Computed values

Task: estimate the SevenNet-l3i5 (machine-learned potential) result for the point defect Hf$_{Ti}^{0}$ (site 2 of 2) in orthorhombic ordered Hf$_{0.25}$Zr$_{0.25}$Ti$_{0.5}$O$_{2}$ [Pmm2] (24-atom simulation cell, with respect to the elemental phases).
Answer: defect formation energy -1.5 eV

Task: estimate the AM05 result for the point defect Ge$_{W}^{0}$ in orthorhombic WTiSiGe [Pmm2] (32-atom simulation cell, with respect to the elemental phases) (remark: doubtful: it includes the strain energy of another functional's geometry).
Answer: defect formation energy 0.7 eV

Q: What does PBEsol give for the point defect V$_{Sb}^{0}$ in NaCl-type YSb (32-atom cell, Y-rich growth conditions)?
A: The defect formation energy is 0.7 eV.

Q: What does PBE+D3(BJ) give for a neutral S-on-W antisite in WVS3Se [P3m1] (24-atom supercell, referenced to the pure elements)?
A: The defect formation energy is 6.1 eV.

Task: estimate the PBE+D3 result for a neutral Ga interstitial in InGa2SbAs2 [P3m1] (24-atom cell, from the pure elements).
Answer: defect formation energy 1.5 eV

Q: What does PBE give for the point defect S$_{Sn}^{0}$ (next to 2 S and 4 Se) in a sheet of SnSSe (36-atom simulation cell, with respect to the elemental phases)?
A: The defect formation energy is 2.4 eV.

Q: What does PBE give for the point defect V$_{Cs}^{0}$ in tetragonal CsSeO$_{4}$ [I4$_{1}$/amd] (24-atom simulation cell, with respect to the elemental phases) (remark: doubtful: it includes the strain energy of another functional's geometry)?
A: The defect formation energy is 6.9 eV.

Task: estimate the PBEsol result for the point defect V$_{Al}^{0}$ (3-fold site) in trigonal Al$_{2}$NP [P3m1] (36-atom simulation cell, with respect to the elemental phases).
Answer: defect formation energy 3.0 eV